Simulation summary

When a neutral Fe monovacancy (V_Fe) (next to 8 Fe) in Fe5GaAl2 intermetallic (No. 139) (32-site supercell) is calculated with r2SCAN (remark: doubtful: it relaxed to a cell whose proportions differ from the given one's by over 8%), the density of states within about 0.4 eV of the Fermi energy is 0.657 states/eV per atom, the spin polarization P close to the Fermi level is -46.13 %, the total magnetization of the cell is 47.23 μB and the largest local magnetic moment (spin contribution) is 2.873 μB.

We ran r2SCAN on the (100) surface of BeZn2Te3 (Imm2) (6.3 Å film) and found that its surface energy per unit area is 0.36 J/m2.

We ran rSCAN on the (100) surface of CdHg2S3 (cadmium mercury sulfide) (No. 36) (18.6 Å thick) and found that its electron affinity is 4.36 eV.

When a Re-for-Zn substitution (Re_Zn) in LiNbO3-type ZnTiO3 (1/8 substitution) is calculated with PBEsol, the substitutional energy is 2.68 eV.